Computed values

Q: What does r2SCAN+rVV10 give for a Pca2_1 ZrO2 (011) slab in vacuum (8 cation layers) (polarization along c, 1 OH⁻ adsorbed on the positive surface and 1 H⁺ on the negative surface per 38 Å² cell) (remark: the same calculation in HSE06 missed its lab check; sensitive to the arrangement of H; the k-mesh can miss a band edge)?
A: The ionisation energy from the bulk band edge (polarisation's positive face) is 7.26 eV and the ionisation potential from the bulk valence band maximum at the negatively polarised face is 6.12 eV.

Q: What does one-shot HSE06 on r2SCAN+rVV10 orbitals and geometries give for a Pca2_1 Hf0.5Zr0.5O2 (011) slab in vacuum (8 cation layers) (spontaneous polarization along c, Hf and Zr on alternating atomic planes, 2:1 F-for-O exchange, 3 O replaced per 37 Å² of each surface) (remark: this method missed its lab check; the k-mesh can miss a band edge)?
A: The ionisation energy from the bulk band edge (polarisation's positive face) is 9.68 eV and the ionisation potential from the bulk valence band maximum at the negatively polarised face is 10.89 eV.

Task: estimate the one-shot HSE06 on r2SCAN+rVV10 orbitals and geometries result for a Pca2_1 HfO2 (101) slab in vacuum (8 cation layers) (c-axis polarization, 1×2 surface periodicity, positive face gaining and negative face losing 1 O²⁻ per 73 Å²) (remark: not checked against measurements; the k-mesh can miss a band edge).
Answer: ionisation energy of the positively polarised face 7.54 eV, E_vac − E_VBM at the negative polar surface 6.91 eV, EA of the positively polarized surface 2.27 eV, Eea (negatively polarised face) 1.64 eV and calculated bandgap (counting any surface states) 5.26 eV